## hafnium vanadium oxide (HfV4O12) (P21)
HSE06 hybrid DFT results
net magnetization: 0.00 μB/atom

## rubidium lead oxide (Rb7Pb4O12) (P-1)
HSE06 hybrid DFT results
calculated E_gap: 1.15 eV